Computed values

According to r²SCAN, LaMnOSe2 (C2/m) has a net moment of 0.8 μB per atom.